| crystal | space group | method | bulk modulus [GPa] |
|---|---|---|---|
| Na$_{3}$Sr$_{3}$P$_{2}$Sb | No. 189 | GGA-PBEsol | 37 |
| KRhSe$_{2}$ | No. 160 | HSE12 | 60 |
| LaPd2Ag3 | P6/mmm | SevenNet-l3i5 (machine-learned potential) | 95 |
| Al$_{2}$PBi | No. 122 | GGA-PBEsol | 62 |
| FrKAg$_{2}$Te$_{2}$ | No. 164 | GGA-PBEsol | 27 |
| LaSi$_{4}$Ge | No. 8 | GGA-PBEsol | 87 |
| CoZnSb | No. 216 | HISS | 129 |
| HfSn$_{2}$S$_{4}$Se$_{2}$ | No. 8 | PET-OMAD-S+D3(BJ) (machine-learned potential) | 43 |